Computed values

At the r²SCAN+D3(BJ) level, ORb2Se2Zn2 [C2/m] (+2% [100] uniaxial strain) shows a min. optical phonon freq. at Γ (imag. as negative) of 72.96 cm^-1, an average electronic part of the relative permittivity of 4.399 and a mean long-wavelength refractive index of 2.098.
At the hybrid DFT (HSE06) level, Mg3BN3 [P4/mmm] (+1.5% biaxial strain in the (001) plane) shows a min. optical phonon freq. at Γ (imag. as negative) of 151.6 cm^-1.
At the DFT (PBEsol) level, GaMoNbSc [P4mm] (biaxially strained by +0.5% in the (110) plane) shows a min. optical phonon freq. at Γ (imag. as negative) of 121.2 cm^-1.
According to MACE-MPA-0 (machine-learned potential), Cd2O6SbY [R3] (+1.5% [0001]/[11-20] shear strain) has a min. optical phonon freq. at Γ (imag. as negative) of 80.23 cm^-1.
According to hybrid DFT (HSE06), B2BaIrRh [I-4m2] has a min. optical phonon freq. at Γ (imag. as negative) of 75.38 cm^-1.
At the r²SCAN+D3(BJ) level, ordered In0.25Ga0.75Te0.5S0.5 [P3m1] (under an applied pressure of 3 GPa) shows a min. optical phonon freq. at Γ (imag. as negative) of 28.92 cm^-1.
According to PET-MAD-S 1.6 (machine-learned potential), Sn2Sr [P-3m1] has a min. optical phonon freq. at Γ (imag. as negative) of 98.40 cm^-1.
According to DFT (PBEsol), Ca4NPTe [Cmcm] (in the unit cell of Ca4NAsTe) has a min. optical phonon freq. at Γ (imag. as negative) of -33.91 cm^-1.
According to DFT (PBEsol), CuHfZn4 [P6/mmm] has a min. optical phonon freq. at Γ (imag. as negative) of 64.63 cm^-1.
At the SevenNet-l3i5 (machine-learned potential) level, C3NbTaTi [Imm2] shows a min. optical phonon freq. at Γ (imag. as negative) of 112.9 cm^-1.
At the SevenNet-0+D3(BJ) (machine-learned potential) level, CsNdO2 [R-3m] (under an applied pressure of 2 GPa) shows a min. optical phonon freq. at Γ (imag. as negative) of 55.74 cm^-1.
At the DFT (PBEsol) level, Fe2NbZr [P4/mmm] shows a min. optical phonon freq. at Γ (imag. as negative) of 105.5 cm^-1.
At the DFT (r2SCAN) level, HfCdGa2 [P4/mmm] shows a min. optical phonon freq. at Γ (imag. as negative) of 100.0 cm^-1.
According to DFT (r2SCAN), CsK2ScP2O8 [P-3m1] (+1.2% uniaxial strain along [11-20]) has a min. optical phonon freq. at Γ (imag. as negative) of 58.55 cm^-1, an average electronic part of the relative permittivity of 2.849 and a mean long-wavelength refractive index of 1.688.
At the DFT (PBEsol) level, Ge2PbSi2 [R3m] shows a min. optical phonon freq. at Γ (imag. as negative) of 30.15 cm^-1, an isotropic average of the lattice thermal conductivity tensor at room temperature of 15.49 W m⁻¹ K⁻¹, a κL perpendicular to c at room temperature of 19.47 W m⁻¹ K⁻¹ and an average lattice thermal conductivity of the isotopically pure crystal at room temperature of 16.80 W m⁻¹ K⁻¹.
At the hybrid DFT (HSE06) level, ordered Ag2LiIn0.5Ga0.5 [P4/mmm] shows a min. optical phonon freq. at Γ (imag. as negative) of 35.62 cm^-1.
At the DFT (PBEsol) level, Ba2Cu2SSeTe [Cm] (biaxially strained by -1% in the (001) plane) shows a min. optical phonon freq. at Γ (imag. as negative) of 58.37 cm^-1.
At the DFT (r2SCAN) level, ScRh3 [Pm-3m] (on the lattice of TaRh3) shows a min. optical phonon freq. at Γ (imag. as negative) of 163.3 cm^-1.
According to PET-MAD-S 1.6 (machine-learned potential), NbNiPt [C2/c] (biaxially strained by +3% in the (001) plane) has a min. optical phonon freq. at Γ (imag. as negative) of 78.50 cm^-1.
According to PET-OMAD-S (machine-learned potential), IrRh2V [P4/mmm] has a min. optical phonon freq. at Γ (imag. as negative) of 128.8 cm^-1.
According to WC, tetragonal silver indium diselenide has a min. optical phonon freq. at Γ (imag. as negative) of 16.74 cm^-1.
At the DFT (r2SCAN) level, ordered Hg0.6Zn0.4Te [I-4m2] (+2.4% [001] uniaxial strain) shows a min. optical phonon freq. at Γ (imag. as negative) of 16.15 cm^-1.
According to DFT (PBEsol), Ru2V [Immm] (in the unit cell of VNi2) has a min. optical phonon freq. at Γ (imag. as negative) of 143.9 cm^-1.
According to r²SCAN+rVV10, r-boron nitride [R3m] (biaxially strained by +2% in the (0001) plane) has a min. optical phonon freq. at Γ (imag. as negative) of 767.2 cm^-1.
According to DFT (r2SCAN), Al3Ga3InN7 [R3m] has a min. optical phonon freq. at Γ (imag. as negative) of 61.43 cm^-1 and a κL along the c axis at room temperature of 29.49 W m⁻¹ K⁻¹.
According to DFT (PBEsol), BeSeTe3Zn3 [R3m] has a min. optical phonon freq. at Γ (imag. as negative) of 36.08 cm^-1.
According to PBEsol+D3(BJ), N (elemental nitrogen) [C2/c] (under an applied pressure of 8 GPa) has a min. optical phonon freq. at Γ (imag. as negative) of 129.6 cm^-1.
At the PBE0 level, NaICl2 [C2/c] (-1% biaxial strain in the (001) plane) shows a min. optical phonon freq. at Γ (imag. as negative) of 31.19 cm^-1.
At the vdW-DF-cx level, AgAuBi4 [P4/mmm] shows a min. optical phonon freq. at Γ (imag. as negative) of 45.56 cm^-1.
At the DFT (r2SCAN) level, Ba3Ga2O6 [I4/mmm] shows a min. optical phonon freq. at Γ (imag. as negative) of 65.71 cm^-1.
According to r²SCAN+D3(BJ), BrGaSe [P2_1/m] (in the unit cell of GaSeCl) has a min. optical phonon freq. at Γ (imag. as negative) of 44.09 cm^-1.
At the DFT (r2SCAN) level, Hg5MgSe4Te2 [P31m] shows a min. optical phonon freq. at Γ (imag. as negative) of 17.48 cm^-1.